Simulation summary

KTaO3/SrZrO3 on KTaO3(001) by a dielectric-dependent hybrid+SOC (remark: this method failed a lab check: barrier for electrons) => electron barrier from the first layer into the second 1.910 eV
ScSb(100) deposited on ZnSe(110) by r2SCAN+rVV10 => shortest distance across 2.77 Å, interface dipole -0.23 eV